an O dangling bond (backed by one Si) near the interface of SiO2 on the polar faces of 4H-SiC, 3.3 Å into the amorphous SiO2 from interface 1, the Si face, (0001), of 4H-SiC against SiO2, total charge +1, reaction: among the atoms of O-H + H on an anion, a step that breaks Si-C, O-H and O-H and forms C-H and O-H by HISS (remark: one path at one site in one model; an end point may not be fully relaxed; the same calculation in HSE06 missed its lab check) → reactant-state energy relative to the isolated neutral dangling bond, a gas-phase H₂ molecule and a hole at the top of the 4H-SiC valence band -4.84 eV, final state energy measured from neutral dangling bond, gas H₂ and a valence-edge hole in 4H-SiC -5.89 eV